First-principles data

At the GGA-PBE level, Nb₂WVO₈ in #12 ((100) biaxial strain, ε = +0.8%) (remark: not the ground state) shows a net magnetization of 0.19 μ_B/atom.

At the GGA-PBE level, Ti4CrMoN6 in C2/m (+3.6% uniaxial strain along [100]) shows a net magnetization of 0.20 μ_B/atom.

According to PBE+U, CaMnZnF₆ in #163 has a net magnetization of 0.56 μ_B/atom.

According to r2SCAN+rVV10, Pb₂HfRuO₆ in #12 has a net magnetization of 0.20 μ_B/atom.

According to GGA-PBEsol, Hf₃VO₈ in #12 (uniaxial strain ε = +2% along [010]) has a net magnetization of 0.08 μ_B/atom.

According to GGA-PBE, MoSnPt₂S₈ in #12 has a net magnetization of 0.16 μ_B/atom.

According to PBE+U, CdV3O7 in R-3 has a net magnetization of 0.00 μ_B/atom.

At the GGA-PBEsol level, CrNbSe₂O₁₀ in #75 (with the lattice vectors of CrNbS₂O₁₀) shows a net magnetization of 0.14 μ_B/atom.

At the GGA-PBE level, CsFeS2 in Immm (+3% biaxial strain in the (001) plane) shows a net magnetization of 0.00 μ_B/atom.

According to GGA-PBEsol, Fe₇W in #229 (+0.75% shear, axes [110] and [001]) has a net magnetization of 1.73 μ_B/atom.

At the PBE+U level, SrFe₄O₇ in #15 shows a net magnetization of 0.00 μ_B/atom.

At the DFT-LDA level, Fe2CoPd3Ni2 in Pmmm (-1.5% biaxial strain in the (100) plane) shows a net magnetization of 1.22 μ_B/atom.

At the r2SCAN meta-GGA level, ζ-Mn2N in Pbcn (+2.4% uniaxial strain along [001]) shows a net magnetization of 1.67 μ_B/atom.

At the revPBE level, Ba₂CaOsO₆ in #225 (ε_biax = +2.25% in the (111) plane, all other strains zero) shows a net magnetization of 0.20 μ_B/atom.

According to r2SCAN meta-GGA, LiCrTiO₄ in #74 has a net magnetization of 0.00 μ_B/atom.

At the DFT-LDA level, Mn₂AsP₂ in #194 (with the lattice vectors of Mn₂SbP₂) shows a net magnetization of 0.88 μ_B/atom.

According to GGA-PBEsol, MgMn₆Sn₆ in #191 ((0001) biaxial strain, ε = -1%) has a net magnetization of 1.02 μ_B/atom.

According to RPBE, NaCrO₂ in #12 has a net magnetization of 0.00 μ_B/atom.

Measurements on IrMnSb (F-43m) find a saturation moment per atom of 1.27 μB (C1_b half-Heusler). At the GGA-PBEsol level, half-Heusler IrMnSb shows a net magnetization of 1.00 μ_B/atom.

At the DFT-LDA level, MnPS₃ in #12 (uniaxial strain ε = +1.5% along [010]) shows a net magnetization of 0.00 μ_B/atom.

At the r2SCAN+D3(BJ)-ATM level, VNbS2Se2 in P3m1 (on the lattice of MoNbS2Se2) shows a net magnetization of 0.15 μ_B/atom.

At the GGA-PBE level, Mn2NiHgAl4 in Pmmm shows a net magnetization of 0.53 μ_B/atom.

According to GGA-PBE, WMo₂VS₈ in #156 ((0001) biaxial strain, ε = -1.5%) has a net magnetization of 0.05 μ_B/atom.

According to GGA-PBE, NiBr2 in R-3m (+2.4% biaxial strain in the (0001) plane) has a net magnetization of 0.67 μ_B/atom.